interstitial C at the asymmetric 48.9° grain boundary (1 -4 0)/(-10 -2 7) (Σ51) in bcc Mo, site ranked 24 of 123 from the most stable by a learned potential, 0.81 solute atoms per nm²
functional: r2SCAN
remark: not checked against measurements
segregation energy relative to the most stable bulk Mo site (negative = bound): -1.83 eV